Calculated properties

Task: estimate the r²SCAN on HSE06 geometries result for the point defect Hg(In) in bixbyite indium sesquioxide (charge 0, spin 1/2, on the In site with 6 O at a mean 2.19 Å, about C2 symmetry, nucleus: In with 6 O at 2.16 to 2.19 Å, 2.19 Å from the atom with the most spin, mean of 2 alike) (remark: the isotropic part lacks core polarization).
Answer: Fermi contact hyperfine parameter a of ¹¹⁵In -39.1 MHz and ¹¹⁵In anisotropic HF coupling A_aniso (A∥ = A_iso + 2A_aniso) 1.39 MHz